| crystal | symmetry | functional | remark | result |
|---|---|---|---|---|
| nickel niobate | Cmmm | SevenNet-0 (machine-learned potential) | not the ground state | minimum optical phonon frequency ω_min at the Γ point (imaginary modes negative) -110.6 cm⁻¹ |
| CuFe3 | Pm-3m | BEEF-vdW | doubtful; without LO-TO splitting | ω_max(Γ) 286 cm⁻¹ |